When IrCoAl2 (Fm-3m) (on the lattice of IrRhAl2) is calculated with r²SCAN, the DOS near E_F (about ±0.2 eV) is 0.345 states/eV per atom, the Fermi velocity averaged over the Fermi surface is 6.182 10⁵ m/s, the electron spin polarization in an energy window around E_F is 34.57 %, the maximum spin magnetic moment on a single atom is 0.908 Bohr magnetons, the direction-averaged Drude plasma frequency is 5.553 eV and the bulk resistivity × MFP, directional mean is 11.48 10⁻¹⁶ Ω m².